Simulation summary

[LDA on r2SCAN+rVV10 geometries] a free-standing (110) film of 8 cation layers cut from monoclinic (P21/c) Hf0.5Zr0.5O2, Hf and Zr in alternate planes, with 3 HCl taken up on each face per 38 Å² cell (remark: not checked against measurements; sensitive to the arrangement of H): absolute electrostatic potential energy difference between the vacuum regions on either side of the slab = 0.12 eV
[r2SCAN+rVV10] a free-standing (10-11) film of 6 cation layers cut from hexagonal (P-3m1) La2O3, indexed on a 3.9 × 3.9 × 6.1 Å cell, 2×1 cell, with 3 H2O taken up on each face per 55 Å² cell (remark: not checked against measurements; sensitive to the arrangement of H): absolute electrostatic potential energy difference between the vacuum regions on either side of the slab = 0.00 eV, change in ionization potential relative to the bare film (from the bulk VBM, averaged over both surfaces) = 3.01 eV